Computed values

Q: What does DFT-r2SCAN give for CdGe2N4Zn (I-4, No. 82)?
A: The formation energy is -0.17 eV per atom.

Task: estimate the DFT-PBEsol result for the Al3VZr2(11-20) surface (R-3m, No. 166).
Answer: work function Φ 4.22 eV

Task: estimate the DFT-r2SCAN result for Ca3Pd15Bi2 (P-6m2).
Answer: crystallographic density Dx 10.34 g/cm³, energy above the convex hull of competing phases 28 meV per atom, cohesive energy (E_coh) 4.04 eV per atom and density of states at the Fermi level 0.51 per eV per atom

Task: estimate the DFT-r2SCAN result for Cu3S4Sb (Pmn2_1, No. 31).
Answer: crystallographic density Dx 4.73 g/cm³, energy above the convex hull of competing phases 21 meV per atom and cohesive energy (E_coh) 3.56 eV per atom
Measurements on Cu3S4Sb (famatinite, I-42m) find a density of 4.635 g/cm³ (300 K).

Q: What does DFT-HSE06 give for AsCuO4Tl2 (P2_1, No. 4)?
A: The calculated minimum vertical gap between the valence and conduction bands is 3.27 eV.

Q: What does DFT-r2SCAN give for Se24V9W5 (Pmm2, No. 25) (remark: the magnetic order is undecided)?
A: The site magnetic moment (max.) is 1.97 μ_B, the magnetisation μ0M is 0.07 T and the magnitude of the spin polarisation of the Fermi-level density of states is 16 %.

Q: What does DFT-r2SCAN give for thallium tungstate (P-3m1, No. 164)?
A: The average volume per atom is 20.0 Å³/atom.

Task: estimate the r2SCAN+rVV10 result for the Ag3AlS6Sb2(10-11) surface (R-3, No. 148).
Answer: surface energy per unit area 0.41 J m⁻²

Q: What does DFT-r2SCAN give for the N2Sc2Ta(210) surface (P4/nmm, No. 129)?
A: The surface energy per unit area is 1.89 J m⁻².

Q: What does DFT-r2SCAN give for Hf5Au10Zn3In2 (I4/mmm)?
A: The formation energy is -0.46 eV per atom.

Q: What does r2SCAN+rVV10 give for BrInPb2Te2 (Cmcm, No. 63)?
A: The average volume per atom is 33.7 Å³/atom.

Q: What does DFT-r2SCAN give for Hf2N6RbSc3 (P6_3/mmc, No. 194)?
A: The formation energy is -1.87 eV per atom.

Task: estimate the DFT-r2SCAN result for Pt8Ru (I4/mmm, No. 139).
Answer: magnetic moment per atom 0.62 μB per atom

Q: What does r2SCAN+rVV10 give for AgAlSiTe4 (I-4, No. 82)?
A: The crystallographic density Dx is 5.11 g/cm³, the energy above the convex hull of competing phases is 13 meV per atom and the cohesive energy (E_coh) is 3.36 eV per atom.

Q: What does DFT-r2SCAN give for the Cl3Eu3Pt(100) surface (I4_132, No. 214) (remark: on (100), C next to Eu, H to Eu and Pt)?
A: The dissociative adsorption barrier of gas-phase CH4 (r2SCAN) is 1.13 eV, the kinetic barrier to dissociation of surface-bound CH4 with the r2SCAN meta-GGA is 1.30 eV, the r2SCAN transition-state energy for CH4 dissociation is 1.13 eV and the r2SCAN dissociative adsorption energy of CH4 (adjacent fragments) is 0.55 eV.

Q: What does r2SCAN+rVV10 give for Cu(N2)(AsF6) (Pna21)?
A: The crystallographic density Dx is 3.39 g/cm³, the energy above the convex hull of competing phases is 36 meV per atom and the cohesive energy (E_coh) is 3.89 eV per atom.

Task: estimate the DFT-r2SCAN result for C2Sb2Ta3 (R-3m, No. 166).
Answer: average volume per atom 17.6 Å³/atom

Task: estimate the DFT-r2SCAN result for CoFeSi4Tc2Th2 (Ibam, No. 72).
Answer: average volume per atom 16.9 Å³/atom

Task: estimate the DFT-r2SCAN result for Ge2Mg5Te2 (Cmce, No. 64).
Answer: calculated band-gap energy 0.00 eV

Task: estimate the r2SCAN+rVV10 result for chalcopyrite BCuTe2.
Answer: average volume per atom 21.4 Å³/atom

Q: What does r2SCAN+rVV10 give for BaLa3SbTe3 (R3m, No. 160)?
A: The average volume per atom is 36.0 Å³/atom.

Q: What does DFT-HSE06 give for Al2CoO6V (R3, No. 146)?
A: The calculated band-gap energy is 2.90 eV.

Q: What does DFT-r2SCAN give for the Al4Mo2O9(01-12) surface (P-3c1, No. 165)?
A: The surface energy per unit area is 1.73 J m⁻².

Q: What does DFT-r2SCAN give for the (110) surface of Zn4Ta2O9 (Pbcn)?
A: The surface energy per unit area is 0.96 J m⁻².